Computed values

Q: What does rev-vdW-DF2 give for the reaction CH2N* → HCN* + H* on Ru(10-15) (remark: this method missed its lab check)?
A: The Ea from the adsorbed reactant is 0.25 eV.

Q: What does rev-vdW-DF2 give for the reaction CCO* → CO* + C* on Rh(111) (remark: this method missed its lab check)?
A: The Ea from the adsorbed reactant is 0.52 eV.

Task: estimate the r2SCAN+rVV10//rev-vdW-DF2 result for P2* → 2 P* on Ir(211) (remark: the same calculation in rev-vdW-DF2 missed its lab check; a pose with a barely broken bond is lower).
Answer: Ea from the adsorbed reactant 0.06 eV

Task: estimate the optB88-vdW//rev-vdW-DF2 result for the reaction CH3CH2NHCH3* → CH3CHNHCH3* + H* on Ni-terminated δ-Ni2Si(100) (axes b < a < c) (remark: the same calculation in rev-vdW-DF2 missed its lab check).
Answer: Ea from the adsorbed reactant 1.22 eV and ETS relative to the gas-phase reactant -0.38 eV

Task: estimate the optB88-vdW//rev-vdW-DF2 result for MoBr2* → MoBr* + Br* on Mo(321) (remark: the same calculation in rev-vdW-DF2 missed its lab check).
Answer: Ea from the adsorbed reactant 0.09 eV

Q: What does rev-vdW-DF2 give for CH3CHCH2(ads) → CH2CHCH2(ads) + H(ads) on Si-terminated IrSi(011) (axes b < a < c) (remark: this method missed its lab check)?
A: The Ea from the adsorbed reactant is 0.67 eV and the ETS relative to the gas-phase reactant is -0.49 eV.

Q: What does optB88-vdW//rev-vdW-DF2 give for the reaction Rh(CH3C(O)CHC(CH2)O)* → Rh* + CH3C(O)CHC(CH2)O* on Si-terminated MnP-type RhSi(011) (axes b < a < c) (remark: the same calculation in rev-vdW-DF2 missed its lab check)?
A: The Ea from the adsorbed reactant is 1.02 eV.

Q: What does rev-vdW-DF2 give for the dissociation of adsorbed C2H5 into adsorbed CH3CH and H on the Al/Ni-terminated NiAl(110) surface (remark: this method missed its lab check)?
A: The Ea from the adsorbed reactant is 0.78 eV.

Q: What does RPBE//rev-vdW-DF2 give for the reaction SiClI2* → SiClI* + I* on Ru/Si-terminated CsCl-type RuSi(110)?
A: The Ea from the adsorbed reactant is 0.45 eV.

Q: What does optB88-vdW//rev-vdW-DF2 give for the reaction Sc(CH3CH(CH2)CH3)I2* → ScI2* + CH3CH(CH2)CH3* on Al/Sc-terminated Al3Sc(111) (remark: the same calculation in rev-vdW-DF2 missed its lab check; the saddle is mainly another motion than the bond's breaking)?
A: The Ea from the adsorbed reactant is 0.69 eV.

Q: What does RPBE//rev-vdW-DF2 give for the elementary step Ta(CO)2* + * → Ta(CO)* + CO* on Si-terminated TaSi2(10-12) (remark: the barrier may be too low, as DFT didn't follow the whole path)?
A: The Ea from the adsorbed reactant is 0.62 eV.

Q: What does optB88-vdW//rev-vdW-DF2 give for C2H2* → 2 CH* on the Si-terminated PtSi(011) surface (b < a < c) (remark: the same calculation in rev-vdW-DF2 missed its lab check; the surface itself rearranges)?
A: The Ea from the adsorbed reactant is 2.77 eV and the ETS relative to the gas-phase reactant is 0.52 eV.